{"formula": "Nb-Mo-Ru-Pt compound NbMoRuPt", "sg": "No. 47", "xc": "PET-MAD-S 1.6 (machine-learned potential)", "volume per atom [A^3/atom]": 15.3}
{"formula": "beryllium cadmium oxide BeCdO2", "sg": "No. 115", "xc": "r²SCAN", "ρ [g cm⁻³]": 5.946, "mean nearest-neighbour (NN) spacing [Å]": 1.823, "lattice parameter a [Å]": 2.982, "lattice constant c [Å]": 4.817, "shortest interatomic distance involving Cd [Å]": 2.169}
{"formula": "Ag2Cl2CsI", "sg": "No. 11", "xc": "evGW@r2SCAN", "calculated electronic band gap [eV]": 4.57}
{"formula": "gold tin bismuth antimonide Au6Sn2BiSb3", "sg": "No. 38", "xc": "GGA-PBEsol", "B0 [GPa]": 89}
{"formula": "Cd2HgS3SeZn", "sg": "No. 25", "xc": "HSE", "volume per atom [A^3/atom]": 24.9}
{"formula": "Ti-Nb-Al compound TiNbAl6", "sg": "No. 123", "xc": "r2SCAN+rVV10", "formation energy [eV per atom]": -0.46}
{"formula": "Ta-Mn-Ga compound TaMn2Ga", "sg": "No. 123", "xc": "HSE", "calculated electronic band gap [eV]": 0.00}
{"formula": "W4Se5Te3", "sg": "P3m1", "xc": "HSE", "calculated direct band gap [eV]": 0.860}
{"formula": "MgLu2SnO6", "sg": "R-3", "xc": "r2SCAN+D3(BJ)", "effective mass of electrons [m₀]": 0.38}
{"formula": "Au3NbTe4", "sg": "P-43m", "xc": "GGA-PBEsol", "remark": "without LO-TO splitting", "ω_max(Γ) [cm-1]": 225}
{"formula": "ordered CdS0.6Se0.4", "sg": "No. 119", "case": "+2% [001] uniaxial strain", "xc": "GGA-PBEsol", "E_strained − E_unstrained [meV per atom]": 0.876, "stress along the uniaxial loading direction (positive for tension) [GPa]": 0.556}
{"formula": "Nb-Ta-W-Mo compound NbTaW2Mo4", "sg": "No. 123", "xc": "HISS", "calculated electronic band gap [eV]": 0.00}
{"formula": "Sr-Ca-Li-Sn compound SrCaLi2Sn2", "sg": "No. 164", "xc": "HSE", "D(E) averaged from about 0.2 eV below to about 0.2 eV above EF [states/eV per atom]": 0.453, "GH [GPa]": 23.73, "Hill Young's modulus EH [GPa]": 56.94, "polycrystalline Poisson's ratio ν (Hill average)": 0.200, "polycrystalline P-wave velocity [km s⁻¹]": 4.045, "transverse sound velocity vt of the polycrystalline aggregate [km s⁻¹]": 2.478}
{"formula": "thallium magnesium gallium chloride TlMgGaCl6", "sg": "No. 149", "xc": "r2SCAN+SOC", "effective mass of electrons [m₀]": 1.04}
{"formula": "Ag-Zn-Cu-Al compound Ag4ZnCuAl2", "sg": "No. 65", "case": "in the Pd4ZnCuAl2 lattice", "xc": "GGA-PBEsol", "lowest q = 0 optical phonon frequency ν_opt (minus sign if imaginary) [cm-1]": -63.86}
{"formula": "tantalum zirconium carbide TaZrC", "sg": "No. 156", "xc": "HSE", "formation energy [eV per atom]": -0.68}
{"formula": "MoO8SiY2", "sg": "No. 82", "case": "-1.2% biaxial strain parallel to (001)", "xc": "GGA-PBEsol", "volume per atom [A^3/atom]": 11.3}
{"formula": "AgBC4N3P", "sg": "No. 160", "xc": "r²SCAN", "remark": "doubtful: the cell and its end members may not have kept one structure", "energy relative to the composition-weighted average of AgBC4N4 and AgBC4P4 in their P-43m forms [meV per atom]": -27.91}
{"formula": "strontium magnesium oxide Sr5MgO6", "sg": "No. 12", "case": "+1% biaxial strain parallel to (100)", "xc": "RS-DDH", "calculated electronic band gap [eV]": 5.89}
{"formula": "In3S2Se2", "sg": "No. 12", "xc": "SG4", "volume per atom [A^3/atom]": 23.1}
{"formula": "niobium diphosphide", "sg": "No. 12", "case": "+3.6% axial strain along [010] at fixed cross-section", "xc": "PET-OMat-S (machine-learned potential)", "lowest q = 0 optical phonon frequency ν_opt (minus sign if imaginary) [cm-1]": 147.1}
{"formula": "CaMnSn", "sg": "P4/nmm", "case": "on the lattice of CaRhSn", "xc": "HSE", "D(E) averaged from about 0.2 eV below to about 0.2 eV above EF [states/eV per atom]": 0.260, "spin polarization near EF [%]": -39.35, "largest atomic spin magnetic moment [μB]": 4.469}
{"formula": "magnesium cadmium sulfide MgCd2S3", "sg": "No. 164", "xc": "r2SCAN+D4", "calculated direct band gap [eV]": 2.005}
{"formula": "tetragonal lanthanum vanadate", "xc": "GGA-PBEsol", "formation energy [eV per atom]": -3.11}
{"formula": "LiScS2", "sg": "I41/amd", "xc": "HSE", "ρ [g cm⁻³]": 2.723, "mean nearest-neighbour (NN) spacing [Å]": 2.562, "lattice parameter a [Å]": 5.153, "lattice constant c [Å]": 10.66, "Sc-site bond length averaged over the 6 nearest neighbours [Å]": 2.571}
{"formula": "tetragonal barium peroxide", "sg": "No. 139", "case": "-0.75% [110] uniaxial strain", "xc": "PBEsol+D3(BJ)", "calculated direct band gap [eV]": 2.088}
{"formula": "vanadium germanide VGe", "sg": "No. 198", "case": "in the RuGe lattice", "xc": "LDA+SOC", "D(E) averaged from about 0.2 eV below to about 0.2 eV above EF [states/eV per atom]": 0.558}
{"formula": "Ba-Mg-Al-Sn compound BaMgAlSn2", "sg": "No. 119", "xc": "HSE", "calculated electronic band gap [eV]": 0.00}
{"formula": "MgCdZn2S4", "sg": "P-42m", "xc": "HSE", "volume per atom [A^3/atom]": 21.9}
{"formula": "CdMgSSe", "sg": "No. 160", "xc": "PET-MAD-S 1.6 (machine-learned potential)", "average lattice thermal conductivity at 300 K [W m-1 K-1]": 9.590, "basal-plane (⊥ c) lattice thermal conductivity at T = 300 K [W m-1 K-1]": 10.65, "c-axis phonon thermal conductivity κph at T = 300 K [W m-1 K-1]": 7.475, "isotopically pure lattice thermal conductivity κ_pure at 300 K, averaged over x, y and z [W m-1 K-1]": 9.934}
{"formula": "27R-silicon carbide", "case": "-3% [1-100] uniaxial strain", "xc": "GGA-PBEsol", "E_strained − E_unstrained [meV per atom]": 13.85, "stress along the uniaxial loading direction (positive for tension) [GPa]": -14.33}
{"formula": "3R-silver indium oxide", "xc": "GGA-PBEsol", "lowest q = 0 optical phonon frequency ν_opt (minus sign if imaginary) [cm-1]": 83.71}